First-principles data

crystal; space group; functional; result
LaCuGa6; P4/mmm; r²SCAN; "imaginary part of the interband dielectric function at 0.5 eV 128; imaginary part of the interband dielectric function at 0.75 eV 59; imaginary part of the interband dielectric function at 1 eV 39; imaginary part of the interband dielectric function at 1.25 eV 30; imaginary part of the interband dielectric function at 1.5 eV 27; imaginary part of the interband dielectric function at 2 eV 24"
Cu2MgI4; P-42m; r2SCAN + SOC; Eg (r2SCAN+SOC) 2.35 eV
Br2ClPa; Imm2, No. 44; r2SCAN+rVV10; spacing between the uppermost valence band and the next one of like spin 0.37 eV
Ca6PdO8; Fm-3m; GW (G0W0 from r2SCAN); calculated bandgap energy 3.71 eV